Calculated properties

formula  space group  system  functional  remark  highest-frequency Γ mode without LO–TO splitting [1/cm]
InGa3P2Sb2  P-4m2  -3% biaxial strain in the (001) plane, other dimensions held  PET-MAD-S 1.6 (machine-learned potential)  without LO-TO splitting  355